[DFT-HSE06] Ir1 P1 S1 (P213), V_Ir (remark: further charges may be stable): (2+/3+) charge transition level above the VBM = 0.54 eV, (2+/3+) charge transition level below the CBM = 2.17 eV, (+/2+) charge transition level above the VBM = 0.67 eV, (+/2+) charge transition level below the CBM = 2.04 eV, (0/+) charge transition level above the VBM = 0.83 eV, (0/+) charge transition level below the CBM = 1.89 eV
[DFT-r2SCAN] Ga1 Gd1 (Cmcm), (010) surface, Gd-terminated, with Ga beneath: outward relaxation of surface Gd atoms relative to the slab center = -0.14 Å
[r²SCAN with HSE06 band edges] O3 Sr1 Ti1 (R-3c), Co_Ti (remark: further charges may be stable; By its imaginary polar vibration the perfect crystal would distort at 0 K, and these numbers are for the undistorted form): PL FWHM (300 K, electron capture, initial charge 0) = 0.58 eV
[DFT-HSE06] high-pressure clinoenstatite (MgSiO3) (C2/c), Cl_O, site (0.12, 0.27, 0.13), multiplicity 8, Wyckoff letter f: (-/+) charge transition level above the VBM = 5.48 eV, (-/+) charge transition level below the CBM = 1.15 eV